crystal; space group; method; remark; mixing energy relative to TiN and CrN in the Fm-3m structure [meV atom⁻¹]
tetragonal CrTiN2; P4/mmm; HSE06 hybrid DFT; doubtful: the cell and its end members may not have kept one structure; -9.298